Task: estimate the r2SCAN on HSE06 geometries result for the Sr_Hf–Ta_Hf center in monoclinic HfO2 (charge -2, spin 1/2, about C1 symmetry, nucleus: Hf with 7 O at 2.04 to 2.25 Å, 3.54 Å from the atom with the most spin) (remark: hardly checked against measurements for such a metal; the isotropic part lacks core polarization).
Answer: A_iso(¹⁷⁷Hf) 4.97 MHz and ¹⁷⁷Hf anisotropic hyperfine parameter b (A∥ = a + 2b) -0.23 MHz